When Ag<sub>2</sub>HgSbTe<sub>4</sub> [I-42m] is calculated with hybrid DFT (HSE06), the calculated VBM–CBM gap is 0.0 eV.
When tetragonal Sn₂Rh₂U [No. 139] is calculated with HISS (remark: not the ground state), the calculated VBM–CBM gap is 0.0 eV.
We ran LAK on ordered Hf<sub>0.125</sub>Ti<sub>0.875</sub>O<sub>2</sub> [P1] (-1% axial strain in the [001] direction) and found that its calculated VBM–CBM gap is 3.0 eV.
We ran mBEEF on PbCdF4 [P4/mmm] (at 5 GPa) and found that its calculated VBM–CBM gap is 3.7 eV.
When In<sub>3</sub>Te<sub>4</sub> [R-3m] (-1.6% axial strain in the [1-100] direction) is calculated with HSE06+D3(BJ), the calculated VBM–CBM gap is 0.0 eV.
We ran hybrid DFT (HSE06) on CaZrPb<sub>2</sub>O<sub>6</sub> [P4mm] (lattice fixed to that of CaTiPb<sub>2</sub>O<sub>6</sub>) and found that its calculated VBM–CBM gap is 2.2 eV.
When NbNi5Pd3 [Imm2] is calculated with DFT (r2SCAN), the calculated VBM–CBM gap is 0.0 eV.
When CFN [Imm2] is calculated with HSE06+D3 (remark: doubtful), the calculated VBM–CBM gap is 7.6 eV.
We ran DFT (PBEsol) on rutile molybdenum(IV) oxide [P4<sub>2</sub>/mnm] (ε<sub>biax</sub> = +0.75% in the (110) plane) and found that its calculated VBM–CBM gap is 0.0 eV.
We ran DFT (r2SCAN) on Ba<sub>2</sub>SrCl<sub>6</sub> [P-62m] and found that its calculated VBM–CBM gap is 4.9 eV.
When C<sub>4</sub>H<sub>20</sub>Cl<sub>6</sub>Ir<sub>2</sub>O<sub>6</sub> [P-1] (uniaxial strain ∥ [100]: +3%, transverse dimensions constant) is calculated with r²SCAN+D3(BJ), the calculated VBM–CBM gap is 2.5 eV.
When Sc3ZrPd2 [P4/mmm] is calculated with SOGGA11, the calculated VBM–CBM gap is 0.0 eV.
When C8H6S2 [P21/c] is calculated with r²SCAN+D3(BJ), the calculated VBM–CBM gap is 2.7 eV.
When GaB2As2Sb [Imm2] (+1% biaxial strain in the (100) plane) is calculated with hybrid DFT (HSE06), the calculated VBM–CBM gap is 0.0 eV.
When C10H12N2 [P21/c] is calculated with CAM-B3LYP, the calculated VBM–CBM gap is 8.0 eV.
When LaMnTiGe<sub>2</sub> [I-4m2] is calculated with optB88-vdW, the calculated VBM–CBM gap is 0.0 eV.
When C<sub>5</sub>H<sub>6</sub>N<sub>2</sub>O<sub>5</sub> [P-1] (under 2 GPa) is calculated with GW (G0W0@r²SCAN), the calculated VBM–CBM gap is 4.8 eV.
We ran DFT (PBEsol) on YSc<sub>4</sub>Ir<sub>5</sub> [P4/mmm] (ε<sub>biax</sub> = +0.8% in the (001) plane) and found that its calculated VBM–CBM gap is 0.0 eV.
We ran revTPSS on Cs2LiCrH6 [P-3m1] (spins alternating (10-10) planes) and found that its calculated VBM–CBM gap is 2.9 eV.
We ran M06-SX on ordered Cd<sub>0.25</sub>Hg<sub>0.75</sub>Te [Pmn2<sub>1</sub>] ((001)-plane biaxial strain: -2.25%, cell clamped out of plane) and found that its calculated VBM–CBM gap is 0.6 eV.
When FeO<sub>4</sub> [I-42m] (lattice fixed to that of RuO<sub>4</sub>) is calculated with evGW0@r²SCAN, the calculated VBM–CBM gap is 4.9 eV.
When ordered Cd<sub>0.75</sub>Zn<sub>0.25</sub>S<sub>0.5</sub>Te<sub>0.5</sub> [R3m] ((0001)-plane biaxial strain: +1%, cell clamped out of plane) is calculated with TASK, the calculated VBM–CBM gap is 1.4 eV.
When Ge<sub>3</sub>Pb<sub>4</sub>C<sub>5</sub> [P3m1] is calculated with DFT-LDA, the calculated VBM–CBM gap is 0.0 eV.
When ordered Cd<sub>0.5</sub>Hg<sub>0.5</sub>Se [Fd-3m] is calculated with hybrid DFT (HSE06), the calculated VBM–CBM gap is 0.0 eV.
When CrAs<sub>2</sub>Se<sub>6</sub> [R3] is calculated with hybrid DFT (HSE06), the calculated VBM–CBM gap is 0.0 eV.
We ran AM05 on MgLa<sub>2</sub>SiO<sub>6</sub> [R-3] (ε<sub>biax</sub> = -1.2% in the (0001) plane) and found that its calculated VBM–CBM gap is 3.9 eV.
We ran DSH on Ruddlesden-Popper dibarium stannate (strained +1.5% in shear between [110] and [001]) and found that its calculated VBM–CBM gap is 5.6 eV.
We ran MVS on Ni2AuZn [P4/mmm] (at 7.5 GPa) and found that its calculated VBM–CBM gap is 0.0 eV.
In the lab, PbSe (cubic, Fm-3m) shows a band gap of 0.28 eV. We ran r²SCAN+rVV10 on lead monoselenide [Cmcm] and found that its calculated VBM–CBM gap is 1.2 eV.
We ran hybrid DFT (HSE06) on ordered Hf<sub>0.75</sub>Ti<sub>0.25</sub>S<sub>1.5</sub>Se<sub>0.5</sub> [C2/m] and found that its calculated VBM–CBM gap is 0.9 eV.
We ran DD-r²SCANH on Be<sub>2</sub>Zn<sub>3</sub>S<sub>5</sub> [R3m] (under 10 GPa) and found that its calculated VBM–CBM gap is 4.0 eV.
We ran PBEsol+DMFT on HfZrNiCo [F-43m] and found that its calculated VBM–CBM gap is 0.0 eV.